DFT results

rhombohedral Sr2La2NiW2O12 in No. 166 (at 20 GPa) was studied in HSE06, where its computed bandgap equals 3.7 eV.

hexagonal Li2NbVS4 in No. 187 was studied in SevenNet-0 (machine-learned potential), where its formation energy from the elements equals -1.2 eV per atom.

rhombohedral Nb4Mo2Co7 in No. 160 (+1.2% biaxial strain in the (0001) plane) was studied in PBEsol, where its near-Fermi-level density of states (DOS, window half-width ≈ 0.4 eV) equals 1.242 states/eV per atom, its spin polarization near the Fermi level equals -5.56 %, its maximum site-projected spin moment equals 1.001 μ_B, its strain energy Es equals 4.911 meV/atom and its mean in-plane stress σ∥ (positive = tensile) equals 5.337 GPa.

Within PBEsol, monoclinic ZnTiGeO5 in No. 15 is found to have a formation energy from the elements of -2.2 eV per atom.